F6SbSc [Cc] / r²SCAN+rVV10 / formation energy: -3.4 eV/atom